1. a-InGaZnO4 at a low density of 5.24 g/cm³, O atom (of a hydroxyl; neighbours Ga at 2.09 Å (which has 5 O), Ga at 2.10 Å (5 O), Zn at 2.15 Å (4 O); H at 0.968 Å; 0.97 Å from the defect) at interstitial H (charge +1; as a hydroxyl; nearest metals Ga at 2.4 Å, Ga at 2.5 Å, Ga at 2.5 Å, Ga at 2.6 Å and Zn at 2.8 Å), broadening = 1 eV, energy calibrated to expt. ZnO peak: r²SCAN with half a core hole (remark: not checked against measurements; a learned potential made the glass) O K-edge XANES peak height (absolute cross section, peak 1 of 2) 1.19 Mb, maximum cross-section σ_max of O K-edge absorption peak 2 of 2 1.04 Mb